First-principles data

DFT-PBEsol predicts that ordered Sn0.5Si0.5O2 [P6_3] (remark: doubtful: the cell and its end members may not have kept one structure) has a mixing energy relative to SiO2 and SnO2 in the P6322 structure of 5.743 meV per atom.